Simulation summary

PBEsol+D3(BJ) run on CdHgSSe (P3m1) (remark: doubtful: the gap is so narrow that the bands may be crossed or inverted) finished: theoretical minimum direct energy gap = 0.024 eV
HSE06 hybrid DFT run on tetragonal WNi2 (No. 139) (remark: without LO-TO splitting) finished: maximum zone-center phonon frequency (no LO-TO splitting) = 271 cm^-1